DFT results

## orthorhombic Sr2HfO4 (Pbam), (010) facet, 10.3 Å thick film
PBE0@PBE results
electron affinity: 0.93 eV

## rhombohedral InGaPAs (R3m), (11-20) facet, 4.1 Å thick film
DFT (PBE) results
electron affinity: 3.62 eV

## orthorhombic Ga3Al2PSb4 (Imm2), (100) facet, 4.2 Å thick film
DFT (PBEsol) results
electron affinity: 4.31 eV

## hexagonal zinc monosulfide, (10-10) facet, 9.8 Å thick film
WC results
electron affinity: 3.43 eV
measured: ZnS (phase not stated): electron affinity 3.9 eV (300 K)